Simulation summary

compound  space group  functional  calculated bandgap energy [eV]
VTeSe  C2/m  r2SCAN+rVV10  0.00
CoRu2Ir3  P21/m  HSE06 hybrid DFT  0.00
MnGe6Se8  R-3  HSE06 hybrid DFT  0.10
GdAgSeS  P21  HSE06 hybrid DFT  1.94